Computed values

| crystal | symmetry | functional | result |
|---|---|---|---|
| monoclinic Cd(NH3)2Br2 | C2/m | r2SCAN+rVV10 | average QTAIM atomic volume of Cd 16.6 Å^3; average QTAIM atomic volume of N 16.1 Å^3; average QTAIM atomic volume of H 3.8 Å^3; average QTAIM atomic volume of Br 37.1 Å^3 |
| monoclinic BiCoPaO5 | C2/c | r2SCAN+U | conduction-band effective mass 2.30 m0 |